DFT results

Calculations on Ga2ZnZr [P4/mmm, No. 123] (at 1.5 gigapascals) with HISS yield a calculated band gap of 0.00 eV.
Calculations on ZrPb2S5Se [P3m1] with HSE06+D3(BJ) yield a mean electron mass of 0.46 m_e.
Calculations on PdTiS2 [P-6m2, No. 187] with PET-OMat-S (machine-learned potential) yield a lowest optical phonon at the zone centre (negative if imaginary) of 102.1 cm⁻¹.
With SevenNet-0 (machine-learned potential), we obtain for NiV2Si2 [Immm, No. 71] (lattice fixed to that of Nb2NiSi2) (remark: without LO-TO splitting) a top optical phonon of 424 cm-1.